Computed values

Calculations on hexagonal Ir2Ge3 (P63/mmc, #194) with DFT (r2SCAN) yield a V/N of 17 A^3/atom.
With r2SCAN+D4, we obtain for orthorhombic Ge4Se9 (Pca21, #29) an exfoliation energy per unit area of 10.7 meV/Å².
With DFT (r2SCAN), we obtain for the (001) surface plane of orthorhombic AuTa5 (Cmmm, #65) a specific surface energy of 2.5 J m⁻².
With DFT (r2SCAN), we obtain for the (110) surface of NbV3C2 (Imma) a workfunction of 4.5 eV.
Calculations on triclinic V4Bi6CaO20 (P-1, #2) with r2SCAN+U yield a net spin moment of 0.0 μB/atom.
Calculations on monoclinic In3AuMg6 (P21/m, #11) with DFT (r2SCAN) yield a net spin moment of 0.0 μB/atom.
Calculations on SrBi2Nb2O9 (Cmc21) with DFT (r2SCAN) yield a formation energy per atom of -2.5 eV per atom.
Calculations on the (211) surface plane of tetragonal Ga2CuTi (P4/mmm, #123) with DFT (r2SCAN) yield a workfunction of 4.2 eV.
Calculations on rhombohedral MgCrTiP3O12 (R3c, #161) with r2SCAN+U+rVV10 yield a V/N of 12 A^3/atom.
Calculations on BaAl2Te2Se2 (Cccm) with hybrid DFT (HSE06) yield a theoretical bandgap of 2.9 eV.
With DFT (r2SCAN), we obtain for rhombohedral Al3ZnY2 (R-3m, #166) a V/N of 20 A^3/atom.
Calculations on monoclinic BiSb3Se6 (P21/m, #11) with hybrid DFT (HSE06) yield a theoretical smallest direct gap of 1.08 eV and a theoretical Eg (with SOC) of 0.58 eV.